## CN* on Ni-terminated δ-Ni₂Si(100) (b < a < c), in-plane cell area 1.05 nm²
r2SCAN+rVV10//rev-vdW-DF2 results
remark: not checked against measurements
average formation energy per adsorbate at a coverage of 6.7 nm⁻², relative to gas-phase CH₄, NH₃ and H₂: 2.81 eV
average formation energy per adsorbate at a coverage of 7.6 nm⁻², relative to gas-phase CH₄, NH₃ and H₂: 2.80 eV

## hydroxylated hexagonal La₂O₃(0001) at a coverage of 10.0 OH per nm², reaction OH* + EtSH → SEt* + H2O (surface group's replacement), A = 1.20 nm² per surface cell
rev-vdW-DF2//r2SCAN+rVV10 results
remark: not checked against measurements
E_ads before reaction (negative = bound): -0.48 eV

## H-terminated Si(001)-(2×1) apart from the reaction site, with one Sb atom in the nearest equivalent top-layer site not bonded to the reaction site, reaction Si2H6(g) → SiH3* + SiH3* (dissociative adsorption) at the two atoms of one dimer (bare Si and bare Si), Sb with no H attached, in-plane cell area 2.36 nm2
transition-state theory on r2SCAN+rVV10 results
remark: this method missed its lab check on barriers
log10 of the rate coefficient in s⁻¹ for crossing the barrier out of the adsorbed state at 800 °C: 10.6
log10 of the rate coefficient in s⁻¹ for crossing the barrier out of the adsorbed state at 1000 °C: 10.9

## reaction TiI4* + Al* → TiI3* + AlI* on Al-terminated γ-TiAl(110)
rev-vdW-DF2 results
remark: this method puts whole depositions too far uphill; an adsorbed state has a lower form, perhaps behind a barrier
reaction energy for separately adsorbed reactants and products: -2.21 eV